Mg2CdSc6In3 in C2/m, no. 12, ε_biax = +1.2% in the (100) plane; PET-MAD-S 1.6 (machine-learned potential); strain energy E_s 1.773 meV per atom; average in-plane stress (tensile positive) 1.054 GPa